At the PBEsol on HSE06 geometries level, interstitial Nb in diamond cubic Si (Fd-3m) (charge 0, spin 1/2, about C3v symmetry, nucleus: Si with 4 Si at 2.33 to 2.35 Å, 4.53 Å from the atom with the most spin, mean of 3 alike) (remark: sensitive to the k-mesh) shows a ∫(ρ↑ − ρ↓) dV over the atom's Voronoi cell of 0.005 electrons.